DFT results

HSE06 hybrid DFT run on V2NbGa2 (P4/mbm, tetragonal), uniaxial ε_[110] = -2.4%, ε⊥ = 0 finished: density of states N(E) averaged over approximately EF ± 0.2 eV = 0.349 states/eV per atom, strain energy = 8.918 meV/atom, uniaxial stress (tension positive) = -8.307 GPa
MS1 run on CrNi2 (Fmmm, orthorhombic) finished: magnetic moment per atom = 0.15 μB per atom